Computed values

CaPbMo2O8 [I-4, #82], substitutional vanadium on the Mo site (site 1 of 2), 1/4 substitution by PET-MAD-S 1.6 (machine-learned potential) → substitution energy 0.54 eV
GeBiSbTe4 [R3m], Al substituting for Ge, 1 in 4 by PET-OMAD-S (machine-learned potential) (remark: doubtful: it includes the strain energy of another functional's geometry) → substitution energy -0.34 eV
Rh2Sn [Pnma, #62], substitutional Ga on the Sn site, 1/8 substitution by MACE-MPA-0 (machine-learned potential) → substitution energy -0.12 eV
Zr2TiSe6 [C2/m, #12], substitutional Ta on the Zr site, 1/6 substitution by r2SCAN+D3(BJ) → substitution energy 2.06 eV
MgGaAlO4 [Imma, #74], substitutional Na on the Mg site, 1/4 substitution by GGA-PBEsol (remark: doubtful: it includes the strain energy of another functional's geometry) → substitution energy 4.75 eV
WMoSi4 [P2, #3], substitutional Ge on the Si site (site 4 of 8), 1/24 substitution by r²SCAN → substitution energy 0.77 eV
ε-Fe2N-type W2C, substitutional S on the C site (site 1 of 2), 1/9 substitution by r²SCAN → substitution energy 2.24 eV
Cd2HgZn2S5 [Cm, #8], substitutional Te on the S site (site 2 of 5), 1/15 substitution by PET-OMat-S (machine-learned potential) → substitution energy 0.47 eV
Ag2GaAlO4 [P-3m1], Si substituting for Al, 1 in 4 by GGA-PBEsol (remark: doubtful: it includes the strain energy of another functional's geometry) → substitution energy 1.88 eV
HgTe [P3_221, #154], substitutional Cl on the Te site, +2.25% (0001) epitaxial strain, dopant fraction 1/12 by GGA-PBEsol (remark: doubtful) → substitution energy -0.31 eV
Mg3PAs [Pm, #6], substitutional Ag on the Mg site (site 2 of 3), 1/18 substitution by GGA-PBEsol → substitution energy 1.50 eV
t-HfO2, substitutional Zr on the Hf site, 1/8 substitution by revPBE (remark: doubtful: it includes the strain energy of another functional's geometry) → substitution energy -0.07 eV
Ga6As5Sb [R3, #146], substitutional Al on the Ga site (site 3 of 4), 1/12 substitution by GGA-PBEsol → substitution energy -0.24 eV
Ge5Si [R3, #146], substitutional Ga on the Si site (site 2 of 2), 1/4 substitution by RPBE (remark: doubtful: it includes the strain energy of another functional's geometry) → substitution energy 0.01 eV
Sn2WMoS8 [Pmm2, #25], substitutional Al on the Sn site (site 1 of 2), 1/4 substitution by r2SCAN+SOC (remark: doubtful: it includes the strain energy of another functional's geometry) → substitution energy -1.84 eV
shandite-type Rh3Pb2Se2, substitutional Mn on the Pb site (6-fold site), 1/8 substitution by GGA-PBEsol → substitution energy 1.05 eV
kesterite Cu2ZnSiSe4, substitutional Ga on the Si site, 1/4 substitution by GGA-PBEsol → substitution energy -0.24 eV
YSc2N3 [P-3m1, #164], substitutional Hf on the Y site, 1/6 substitution by PET-OMAD-S (machine-learned potential) → substitution energy -1.17 eV
In4GaAs5 [Cm, #8], substitutional Hg on the In site (site 4 of 4), 1/12 substitution by GGA-PBEsol (remark: doubtful) → substitution energy 1.05 eV
MgHg2STe2 [P3m1, #156], substitutional vanadium on the Mg site, 1/4 substitution by GGA-PBEsol → substitution energy 2.04 eV
HfMoCN [P3m1], Zr substituting for Hf, 1 in 9 by MACE-MPA-0 (machine-learned potential) → substitution energy 0.22 eV
ThAl2 [Fd-3m, #227], substitutional Ge on the Al site, 1/16 substitution by GGA-PBEsol → substitution energy -0.19 eV
YRu3AlSi [P-6m2, #187], substitutional Ti on the Y site, 1/6 substitution by PET-OMAD-S (machine-learned potential) → substitution energy 1.97 eV
BiSb3Se2Te4, substitutional Ge on the Sb site (site 1 of 3) in a sheet, 1/6 substitution by PET-OMat-S (machine-learned potential) → substitution energy 0.23 eV
perovskite-type LaRh3B, substitutional C on the B site, 1/8 substitution by GGA-PBEsol → substitution energy 1.18 eV
LiZnPS4 [I-4, #82], substitutional Sn on the P site, 1/5 substitution by MACE-MPA-0+D3(BJ) (machine-learned potential) → substitution energy 0.50 eV
InAl2N3 [P63mc], C substituting for N (next to 1 Al and 3 In), 1 in 18 by GGA-PBEsol → substitution energy 3.72 eV
In2SeS [R3m, #160], substitutional As on the S site, 1/7 substitution by MACE-MPA-0+D3(BJ) (machine-learned potential) → substitution energy 1.49 eV
Zn2SnGeO6 [R3, #146], substitutional Au on the Zn site (3-fold site), 1/8 substitution by DFT-LDA → substitution energy 5.07 eV
Si5GeN8 [Pm, #6], substitutional C on the N site (site 3 of 8), 1/16 substitution by RPBE+D3 (remark: doubtful: it includes the strain energy of another functional's geometry) → substitution energy 3.02 eV
Ga3PAs2 [P3m1, #156], substitutional N on the P site, 1/4 substitution by GGA-PBE (remark: doubtful) → substitution energy 1.54 eV
Cs2Na2TeS [P4mm, #99], substitutional As on the S site, 1/4 substitution by PBE+D3 (remark: doubtful: it includes the strain energy of another functional's geometry) → substitution energy 2.92 eV